First-principles data

PF2 adsorbate on the mixed molybdenum/nitrogen termination of beta-Mo2N(001)
functional: rev-vdW-DF2
remark: this method missed its lab check; some starts fell apart, so it may be short-lived
formation energy (against HF(g), PH3(g) and H2(g)): -2.49 eV

surface-bound W(CH2)(CH3) on silicon-terminated tetragonal WSi2(112)
functional: optB88-vdW//rev-vdW-DF2
remark: the same calculation in rev-vdW-DF2 missed its lab check
formation energy (against W(s), CH4(g) and H2(g)): 1.36 eV

Mo(PF3)4* on tetragonal MoSi2(110) (Mo/Si termination)
functional: rev-vdW-DF2
remark: this method missed its lab check
formation energy (against Mo(s), HF(g), PH3(g) and H2(g)): -9.41 eV

interstitial O in a non-crystalline In-Ga-Zn mixed oxide (In:Ga:Zn = 2:1:1 by moles of metal), at a site where it rests at charge 0 as a peroxide ion, with O bonded to In at 2.18 Å, Ga at 2.19 Å, In at 2.24 Å, and O bonded to In at 2.11 Å, Fermi level at the conduction band minimum, against ½O2
functional: DD-PBE0
remark: a learned potential made the glass; not checked against measurements, and a related check on crystals missed; one site in one model
formation energy (charge 0): 0.87 eV
formation energy (charge -2): -1.44 eV